Calculated properties

HSE06 hybrid DFT predicts that the point defect Hf(Si) in β-Si3N4 (space group P63/m) (charge -1, spin 1/2, about Cs symmetry, nucleus: N with 3 Si at 1.72 to 1.76 Å, 3.19 Å from the atom with the most spin) has an a_iso(¹⁴N) of 34.1 MHz, a nitrogen-14 anisotropic hyperfine parameter (A∥ − a)/2 of 1.80 MHz, a ¹⁴N nuclear quadrupole coupling constant of -2.06 MHz, an asymmetry parameter of the electric-field-gradient (EFG) tensor of 0.24, a net spin within the atom's Voronoi cell of 0.064 electrons and a Ns↑ − Ns↓ in the atom's PAW sphere of 0.010 electrons.